{"formula": "ordered Sn0.2Si0.8C", "sg": "R3m, rhombohedral", "case": "-2.4% uniaxial deformation along [1-100], cell otherwise fixed", "xc": "GGA-PBEsol", "strain energy [meV/atom]": 8.941, "uniaxial stress (tension positive) [GPa]": -10.53}
{"formula": "α-cristobalite silicon(IV) oxide", "sg": "P41212, tetragonal", "case": "[110]–[001] shear strain: +1.12%", "xc": "non-SCC DFTB (tight binding)", "strain energy [meV/atom]": 0.375, "τ [GPa]": 0.795}
{"formula": "ZrTa2Si6", "sg": "C222, orthorhombic", "case": "ε_biax = -1.6% in the (010) plane", "xc": "SevenNet-l3i5 (machine-learned potential)", "strain energy [meV/atom]": 9.037, "avg. in-plane stress (+ = tension) [GPa]": -6.057}
{"formula": "MgCd3Cu2O6", "sg": "P3m1, trigonal", "case": "ε_biax = -0.8% in the (0001) plane", "xc": "PET-OMat-S (machine-learned potential)", "strain energy [meV/atom]": 0.720, "avg. in-plane stress (+ = tension) [GPa]": -1.037}
{"formula": "ordered Cd0.5Zn0.5Se", "sg": "Cm, monoclinic", "case": "-2.4% (001) biaxial strain, out-of-plane dimension fixed", "xc": "PET-OMat-S (machine-learned potential)", "strain energy [meV/atom]": 10.95, "avg. in-plane stress (+ = tension) [GPa]": -2.892}
{"formula": "CaMnBi2", "sg": "P4/nmm, tetragonal", "case": "ε_biax = -1% in the (110) plane", "xc": "PET-OMat-S (machine-learned potential)", "strain energy [meV/atom]": 1.267, "avg. in-plane stress (+ = tension) [GPa]": -0.731}
{"formula": "NbGeSb", "sg": "P4/nmm, tetragonal", "case": "uniaxial strain ε = +3% along [110]", "xc": "SevenNet-0 (machine-learned potential)", "strain energy [meV/atom]": 9.589, "uniaxial stress (tension positive) [GPa]": 5.132}
{"formula": "Pb2ScTaS6", "sg": "C2/m, monoclinic", "case": "+1% uniaxial deformation along [100], cell otherwise fixed", "xc": "PET-OMat-S (machine-learned potential)", "strain energy [meV/atom]": 0.826, "uniaxial stress (tension positive) [GPa]": 1.135}